Calculated properties

crystal, space group, system, theory, remark, A_iso(⁶⁹Ga) [MHz], ⁶⁹Ga anisotropic hyperfine parameter b (A∥ = a + 2b) [MHz]
wurtzite GaN, P63mc, "Mn_{Ga}–In_{Ga}, charge +1, spin 3/2, about C1 symmetry, nucleus: Ga with 4 N at 1.93 to 2.00 Å, 3.15 Å from the atom with the most spin", r2SCAN on HSE06 geometries, the isotropic part lacks core polarization; in a test radical the isotropic part was over 25% off the all-electron value, 23.1, 1.16
beta-Ga2O3, -, "Hf_{Ga}–Fe_{Ga}, charge +1, spin 5/2, on the Ga site with 6 O at a mean 2.00 Å and the Ga site with 6 O at a mean 2.00 Å, about C1 symmetry, nucleus: Ga with 4 O at 1.83 to 1.86 Å, 3.29 Å from the atom with the most spin", r2SCAN on HSE06 geometries, the isotropic part lacks core polarization; in a test radical the isotropic part was over 25% off the all-electron value, 6.77, 0.88